Calculated properties

Crystal  Symmetry  System  Functional  Remark  Result
ClF3 on hydroxylated monoclinic ZrO2(-111) with 4.5 bridging OH per nm²  -  molecular adsorption, coverage 0.75 nm⁻²  r2SCAN+rVV10  at best metastable, as a reacted form is lower in r2SCAN+rVV10  net Bader charge of the adsorbate -0.46 e; adsorption-induced vacuum level shift 0.71 eV
Si0.5Ge0.5(100) surface with OH bound to the Si atom and H to the Ge atom of each dimer, on alternating sides of the row  -  surface Si atom (bonded to O, 2 Si and Ge; 1.6 Å below the surface's top heavy atom)  HSE06 ΔSCF on r2SCAN+rVV10 geometries  one random arrangement of the alloy  Si 2p3/2 XPS binding energy on the vacuum scale with single-line experimental calibration 104.60 eV; Si 2p3/2 binding energy shift relative to the substrate peak 0.87 eV
clean NiAl(110) surface  -  W atom (bonded to 5 Cl, and to Ni of the surface) of intact adsorbed WCl5, surface coverage 1.08 nm⁻²  PBEsol ΔSCF on r2SCAN+rVV10 geometries  not checked against measurements; about the mean of a spin-split line; less sure for a transition metal in a compound  work-function-corrected W 4f7/2 binding energy shift vs. W with 6 bonded F neighbours in WF6 vapour (Φ of the adsorbate-free surface added) -8.41 eV
gas-phase dissociative electron attachment e⁻ + SiMe3Cl → SiMe2Cl⁻ + CH3  -  -  B2GP-PLYP-D3(BJ)//ωB97X-D3(BJ)  not checked against measurements  thermodynamic threshold (T = 0 K) 2.43 eV
amorphous HfO2 with 6.7 OH per nm²  -  reaction BuSH → SBu* + H* (by S-H scission; BuSH = butanethiol), 1.19 nm² cell, gas at 10 Pa  transition-state theory on rev-vdW-DF2//r2SCAN+rVV10  this method missed its lab check on sticking probabilities; one patch of a glass that a learned potential made; with estimated vibrations  log10 of the rate constant from the adsorbed state in s⁻¹ at 250 °C 10.5
amorphous SiO2 with 4.1 OH per nm²  -  reaction [C2H3O2]* + HfCp(NMe2)3 → NMe2* + [C2H3O2]Hf(C5H5)(NMe2)2 (HfCp(NMe2)3 = (cyclopentadienyl)tris(dimethylamido)hafnium) at a full inhibitor layer of acetic acid (bound by AcOH + OH* → C2H3O2* + H2O; 3.4 per nm²), 1.45 nm² cell, gas at 10 Pa  transition-state theory on r2SCAN+rVV10  not checked against measurements; an unconfirmed saddle; one patch of a glass that a learned potential made; the separated products may be too high; the slab has a lower form; with estimated vibrations  log10 of the site-normalized net reaction rate in s⁻¹ at 150 °C, with competing channels neglected -9.0; log10 of the site-normalized net reaction rate in s⁻¹ at 250 °C, with competing channels neglected -8.2; log10 of the site-normalized net reaction rate in s⁻¹ at 350 °C, with competing channels neglected -7.7
aqueous C6H13NO4  -  singlet, protonated at alcohol O ×2 and amine N; ligand, in any protonation state: bicinate  ωB97M-V/SMD//B3LYP-D4 with no outer waters  -  most negative donor-atom IAO charge -0.73 e; IAO charge on the most positive H 0.415 e
*BH3 → *BH2 + *H on Mo(110) predosed with oxygen to 8.0 atoms nm⁻²  -  surface cell area 1.12 nm²  harmonic transition-state theory on rev-vdW-DF2  this method missed its lab check on clean surfaces' barriers  log10 of the backward rate constant in site⁻¹ s⁻¹ at 300 °C and unit coverages 9.0
clean Au(111)  -  ordered monolayer of the thiol C18H38S (R-SH → RS* + ½ H2, R = octadecyl)  r2SCAN+rVV10 on rev-vdW-DF2 geometries  this kind of calculation missed its lab check; without the metal adatoms that real thiolates bind; without the herringbone reconstruction  packing density with the lowest energy per molecule among 3.92, 4.58 and 5.49 3.92 molecules/nm²
gas-phase reaction InMe2(Me-amd) → InMe2 + Me-amd  -  Me-amd: N,N'-dimethylacetamidinato  a collision-limit estimate on CCSD(T)//PBE0-D3(BJ)  not checked against measurements; the program warned about an electronic state  common logarithm of an upper bound on the high-pressure-limit rate constant in s⁻¹ at 200 °C -21.8; common logarithm of an upper bound on the high-pressure-limit rate constant in s⁻¹ at 300 °C -14.5; common logarithm of an upper bound on the high-pressure-limit rate constant in s⁻¹ at 400 °C -9.4
the reaction Ru(acac)2* → Ru(acac)* + acac* on Ru(10-11)  -  acac: acetylacetonate  harmonic transition-state theory on optB88-vdW//rev-vdW-DF2  the same calculation in rev-vdW-DF2 missed its lab check on barriers; no saddle, and the path may rise further  base-10 logarithm of the forward reaction rate constant in s⁻¹ at 200 °C 3.9; base-10 logarithm of the forward reaction rate constant in s⁻¹ at 300 °C 5.7; base-10 logarithm of the forward reaction rate constant in s⁻¹ at 400 °C 6.9
NbAl3  I4/mmm  interstitial H, most stable site, H next to 1 Nb and 4 Al  r2SCAN  -  lowest of the three local vibrational mode energies of H (host atoms fixed) 77 meV; H LVM energy (middle of 3 modes, fixed host) 77 meV; highest H vibrational frequency ħω in the rigid-lattice approximation 200 meV